Compound, Case, Functional, Remark, Bader charge of the reacting Ti atom at the transition state [e], Bader charge of the reacting C atom at the transition state [e], Bader charge of the reacting H atom at the transition state [e]
clean TiN(100), "reaction Mo(C6H6)2 → C12H11Mo* + H* (by C-H scission, on the surface's metal atoms) at a full inhibitor layer of aniline (bound by aniline → C6H6N* + ½ H2; 4.5 per nm²), less one molecule per cell,, 1.78 nm² of surface per supercell", r2SCAN+rVV10, other bonds change too, 1.91, -0.44, 0.42